Crystal  Space group  Method  Remark  Formation energy [eV per atom]
V2CuGa  Ama2  GGA-PBEsol  -  -0.01
TiCr4Mo2  R-3m  r²SCAN  -  0.16
Zr4Ni5Au3Sn4  P-43m  GGA-PBEsol  -  -0.44
Ta3V3In2  I4mm  r2SCAN+SOC  -  0.01
MnPt2Ga  Fm-3m  MACE-MPA-0 (machine-learned potential)  -  -0.52
CsMg2Pb2As3  Pmmm  LDA  doubtful: it includes the strain energy of another functional's geometry  -0.31
Nb5Mo3  P4/mmm  HSE  -  -0.13
Mn3AlB4  Pmmm  GGA-PBEsol  -  -0.46